DFT results

crystal & space group & theory & result \\
\hline
PaOI2 & R3m & r2SCAN+rVV10 & field gradient Vzz (O) -2.09 ×10²¹ V/m²; field gradient's asymmetry (O) 0.00; quadrupole coupling size (O) 1.30 MHz; highest NQR line (O) 0.389 MHz \\
CsInHfF6 & P312 & DFT-r2SCAN & electron density of states mass 1.7 m_e; effective density of conduction states at 300 K 5.8e+19 per cm³; distance to the next conduction band 1.48 eV; hole mass 6.7 m_e; hole density of states mass 9.0 m_e; effective density of valence states at 300 K 6.8e+20 per cm³ \\